Computed values

monoclinic ordered Sn0.5Ge0.5Sb2Te4 (Pm, monoclinic), atomically thin sheet, 2L | LDA (remark: doubtful) | vacuum work function 5.4 eV
rhombohedral Ni4Sn2YZn (R-3m, rhombohedral), (11-20) surface plane, 4.2 Å slab | r2SCAN | vacuum work function 4.3 eV
trigonal AgCu2Pd3 (P-3m1, trigonal), (10-10) surface plane, 9.4 Å slab | HSE06 (remark: doubtful) | vacuum work function 4.7 eV
Al3Ti, slab cut parallel to the (111) plane, thickness ~11 Å, Ir replacing the outermost Al atoms | r2SCAN | vacuum work function 4.3 eV
rhombohedral Co3Rh2 (R-3m, rhombohedral), (10-11) surface plane, 11.2 Å slab | r2SCAN | vacuum work function 4.5 eV
tetragonal Cu2MnNi (I4/mmm, tetragonal), (100) surface plane, 5.3 Å slab | PBEsol | vacuum work function 4.6 eV
IrGe2 (Fm-3m), (110) surface, 16.7 Å film | HSE06 | vacuum work function 4.7 eV
Ti2Nb3N5 (C2/m), (010) surface, 8.6 Å film | r2SCAN | vacuum work function 2.7 eV